Formula & Symmetry & Case & Theory & Remark & Result \\
\hline
Ba2Cu2O3 & - & (100) thin film, approximately 13 Å thick, indexed in the ordered unit cell, with Sr on the outermost Ba sites & SG4 & - & electron affinity 2.16 eV \\
La2Ru2GeSi & P4mm, #99 & neutral Ru_{i}, 24-atom supercell, referenced to the pure elements & AM05 & doubtful: it includes the strain energy of another functional's geometry & formation energy 1.13 eV \\
IrCoPbO6 & P312, #149 & neutral v_{O}, 27-atom supercell, referenced to the pure elements & HSE06 hybrid DFT & doubtful: it includes the strain energy of another functional's geometry & formation energy 0.47 eV \\
Ti5Pd & Cmmm, #65 & (100) surface plane, film thickness 8.7 Å & vdW-DF-cx & doubtful: it includes the strain energy of another functional's geometry & surface energy 2.09 J/m² \\
YScTa2O8 & P2, #3 & - & DFT (PBEsol) & - & volume 12.1 Å³ per atom \\
UNi4Zn & F-43m, #216 & Co_{Ni}, 1 in every 16 substituted & DFT-LDA & - & substitution energy 0.12 eV \\
Hf2As & P31m, #157 & - & HSE06 hybrid DFT & - & density of states within about 0.4 eV of the Fermi level 0.593 states/eV per atom \\
WSnS3Se & Imm2, #44 & (110) surface plane, film thickness 15.3 Å & mBEEF & doubtful: it includes the strain energy of another functional's geometry & surface energy 0.19 J/m² \\
TaFe3 & Pm-3m, #221 & - & OFR2 & - & magnetic moment 0.75 μB per atom \\
LiNiH3 & R-3m & - & DFT (PBEsol) & - & density of states within about 0.4 eV of the Fermi level 0.139 states/eV per atom \\
Y4PtZn2Al & R-3m, #166 & (11-20) surface plane, film thickness 9.9 Å & DFT (PBEsol) & - & surface energy 1.16 J/m² \\
IrRhGe4 & I41/amd, #141 & - & r2SCAN meta-GGA & - & lattice constant a 5.889 Å; lattice constant c 11.86 Å; density 9.460 g/cm³; mean distance to the nearest neighbour 2.553 Å; shortest distance between two atoms 2.551 Å \\
Sc4TeSe3 & Pmmm, #47 & neutral v_{Se} (site 1 of 2), 32-atom supercell, referenced to the pure elements & SevenNet-l3i5 (machine-learned potential) & - & formation energy 3.80 eV \\
Y2O3 (yttrium(III) oxide) & C2/m, #12 & - & DFT-LDA & - & hole mass (harmonic mean over directions) 0.872 m_e \\
YHfNi2Al4 & Amm2, #38 & (010) surface plane, film thickness 4.1 Å & HSE06 hybrid DFT & - & computed band gap 0.00 eV \\
VCr3 & Cmcm, #63 & (010) surface plane, film thickness 8.0 Å & HSE06 hybrid DFT & - & work function 4.92 eV \\
Ir5Co & P-62m, #189 & (10-10) surface plane, film thickness 12.1 Å & DFT (PBEsol) & not the ground state & work function 5.10 eV \\
Ti5WRu4 & P4/mmm & (110) surface, 8.6 Å film & DFT (PBEsol) & - & surface energy 2.86 J/m² \\
GaAl4P2Sb3 & Cm & (010) surface, 6.2 Å film & DFT (PBEsol) & - & surface energy 0.71 J/m² \\
Ni5In3Sn2 & Cmcm, #63 & (010) surface plane, film thickness 12.7 Å & r2SCAN meta-GGA & - & mean distance to the nearest neighbour 2.581 Å; distance between the film's outermost nuclei 11.48 Å; shortest distance between two atoms 2.509 Å \\
Sc2S3 & C2/c & (010) surface, 10.8 Å film & WC & - & ionization energy 5.84 eV \\
Y5Ge3 & P63/mcm & As substituting for Ge, 1 in 12 & r2SCAN meta-GGA & - & density of states within about 0.4 eV of the Fermi level 0.548 states/eV per atom \\
Ca3Ga2Ge4 & C2/m & As substituting for Ge (next to 1 Ga and 2 Ge), 1 in 12 & MACE-MPA-0 (machine-learned potential) & - & substitution energy -0.45 eV \\
Cu4GaGe & Imma, #74 & Pt_{Cu} (next to 7 Cu, 4 Ga and 1 Ge), with 3.12% platinum & r2SCAN meta-GGA & doubtful: the cells may differ in a second way, such as a distortion that only some of them made, so their differences needn't come from the stated change & lattice constant a 4.214 Å; lattice constant b 15.68 Å; lattice constant c 4.725 Å; mean distance from the doped site to its 12 nearest neighbours 2.650 Å; change in volume per atom 1.133 % \\
CuCr2Te4 & I41/amd, #141 & Fe_{Cu}, 1 in every 4 substituted & DFT-LDA & - & largest spin moment on one atom 3.248 μB \\
MgSiO3 post-perovskite & Cmcm & Ni substituting for Mg, 1 in 10 & HSE06 hybrid DFT & - & lattice constant a 2.676 Å; lattice constant b 9.111 Å; lattice constant c 6.665 Å; mean distance from the doped site to its 8 nearest neighbours 2.229 Å; change in volume per atom 0.475 % \\
Y2NiAl8 & P4/mmm, #123 & neutral v_{Al} (site 3 of 3), 33-atom supercell, referenced to the pure elements & r2SCAN meta-GGA & - & formation energy 1.61 eV \\
Ba2SrCaP2O & Immm & - & DFT (PBEsol) & - & computed band gap 0.30 eV \\
SrMnIrP2 & I-4m2, #119 & (100) surface plane, film thickness 7.9 Å & mBEEF & - & computed band gap 0.00 eV \\
TiTa2Mo & Immm, #71 & - & EAM (force field) & - & volume 17.2 Å³ per atom \\
Zr3NbAl12 & P4mm, #99 & - & r2SCAN meta-GGA & - & lattice constant a 3.972 Å; lattice constant c 17.08 Å \\
HgZn2S3 & P3m1, #156 & - & PET-OMat-S+D3(BJ) (machine-learned potential) & - & formation energy -0.62 eV per atom \\